First-principles data

| Compound | Space group | Case | Functional | Remark | Result |
|---|---|---|---|---|---|
| AlH2Cl on Al/Rh-terminated RhAl(110) | - | - | r2SCAN+rVV10//rev-vdW-DF2 | the same calculation in rev-vdW-DF2 missed its lab check | adsorption energy (negative values indicate binding) -3.63 eV; formation energy referenced to solid Al and gas-phase HCl and H2 -3.73 eV |
| α-Al2O3 | R-3c | vacancy of O, charge -1, spin 1/2, about C1 symmetry, nucleus: O with 4 Al at 1.82 to 1.97 Å, 1.89 Å from the atom with the most spin | hybrid DFT (HSE06) | this charge is never the stable one | p-projected spin magnetization within the atom's PAW sphere 0.022 electrons |
| the gas-phase reaction GaMe2 → GaMe + Me | - | - | ωB97M(2)//PBE0-D3(BJ) | not checked against measurements | bond dissociation energy at 298 K (as an enthalpy) 141.2 kJ mol⁻¹ |
| orthorhombic TiSi2 | Cmcm | site-exchange disorder, long-range atomic order 0.75, ordered limit 1, random limit 0 | DFT (PBEsol) | - | Fermi-level DOS per atom 0.42 states/(eV atom); excess energy per atom over the defect-free crystal 0.221 eV per atom |
| gas-phase dissociative ionization e⁻ + GaH(OMe)2 → Ga(OMe)2⁺ + H + 2 e⁻ | - | - | B2GP-PLYP-D3(BJ)//ωB97X-D3(BJ) | not checked against measurements | thermochemical reaction threshold ΔE(0 K) 10.64 eV |
| cubic IrAl | Pm-3m | unsupported 0.78-nm-thick nanosheet with (111) faces, made, 9 atomic planes, both outermost planes Al, [1-21] transport at 300 K | PBEsol on rescaled r2SCAN geometries | not checked against measurements | ballistic-limit G/W (chemical potential shift Δμ = -0.2 eV) 6.72 G₀/nm; ballistic-limit G/W (chemical potential shift Δμ = -0.1 eV) 6.50 G₀/nm; ballistic-limit G/W (chemical potential shift Δμ = +0.1 eV) 5.81 G₀/nm; ballistic-limit G/W (chemical potential shift Δμ = +0.2 eV) 5.99 G₀/nm |
| hexagonal Zr2SbP | P6_3/mmc | structure optimized with r2SCAN | hybrid DFT (HSE06) | - | mean Fermi velocity v_F 5.59 ×10⁵ m/s |
| the gas-phase dissociative ionization e⁻ + Te(OH)2 → Te(OH)⁺ + OH + 2 e⁻ | - | - | r2SCAN-D4//ωB97X-D3(BJ) | not checked against measurements | thermochemical reaction threshold ΔE(0 K) 11.32 eV |
| Mo segregated at the Σ7 (21-30)[0001] symmetric tilt grain boundary in hcp Ru | - | one solute per 0.61 nm² of boundary area | DFT (r2SCAN) | not checked against measurements; the host has moments that may be an artifact | free-surface segregation energy, ΔE_seg^FS, relative to substitutional solute in bulk Ru, for the lowest-energy site on either fracture surface (negative = segregation favored) -0.31 eV |
| 4H-SiC(0001) with each outermost Si atom capped by a single OH | - | reaction OH* + aniline → NHPh* + H2O, lateral cell area: 0.98 nm² | r2SCAN+rVV10 | not checked against measurements; on the hexagonally stacked one of this polytype's two terraces | reaction energy to the adsorbed products, relative to the separated reactants 0.70 eV; reaction energy from the separated reactants to the separated products 1.30 eV; reaction energy including product desorption, relative to the separated reactants, with the surface annealed 1.18 eV; energy of desorption of the volatile product 0.60 eV |
| OH-terminated amorphous HfO2 (6.7 OH nm⁻²) | - | reaction O-H* + Hf(OtBu)4 → O-Hf(OtBu)3* + tBuOH (Hf(OtBu)4 = tetrakis(tert-butoxo)hafnium) at a full inhibitor layer of aniline (bound by aniline + OH* → C6H6N* + H2O; 4.2 per nm²), less one molecule per cell,, lateral cell area: 1.19 nm² | optB88-vdW//r2SCAN+rVV10 | not checked against measurements; a surface atom is drawn up, over an unknown barrier; an unconfirmed saddle; one patch of a glass that a learned potential made | E_TS relative to the separated reactants -0.09 eV; ΔE_TS, inhibited minus uninhibited surface, each at its best site 1.96 eV |
| monoclinic ZrO2 | - | nitrogen in an interstitial position, charge +2, spin 1/2, about C1 symmetry, nucleus: Zr with 7 O at 2.04 to 2.46 Å, 3.3 Å from the atom with the most spin | hybrid DFT (HSE06) | the isotropic part lacks core polarization | anisotropic component (A∥ − A_iso)/2 of the ⁹¹Zr hyperfine tensor -1.35 MHz |
| clean Cu(111) surface | - | reaction Hf(NO3)4 → HfN4O12* (with its ring open) at a full inhibitor layer of acetylacetone (enol) (bound by Hacac → C5H7O2* + ½ H2; 2.7 per nm²), lateral cell area: 1.48 nm² | r2SCAN+rVV10 | the inhibitors move aside, over an unknown barrier | N–O distance of the forming or breaking bond in the activated complex 1.69 Å; N–Cu distance of the forming or breaking bond in the activated complex 1.98 Å; O–Cu distance of the forming or breaking bond in the activated complex 2.14 Å |
| cubic RuAl | Pm-3m | substitutional Sc on the Ru sublattice at an anti-phase boundary on (112), shift vector 1/2[11-1], laterally offset from the ideal fault structure | DFT (r2SCAN) | not checked against measurements | E_seg at the site nearest the fault plane, negative for binding -0.851 eV |
| Ti on Mo's site beside O on S's site in free-standing monolayer 2H-MoS2 | - | - | hybrid DFT (HSE06) | - | stable charge state at midgap Fermi level -1 e; upper end of the range of stable charges 0.00 e; smallest stable q (signed) -2 e |
| (2×1)-reconstructed Si0.5Ge0.5(100) with each dimer atom capped by one Cl | - | reaction Cl* + SiH2Cl2 → H* + SiHCl3, lateral cell area: 1.22 nm² | HSE06-D3(BJ)//r2SCAN+rVV10 | r2SCAN+rVV10 missed its lab check on barriers; one random arrangement of the alloy | activation barrier relative to the adsorbed state 1.33 eV; E_TS relative to the separated reactants 1.02 eV |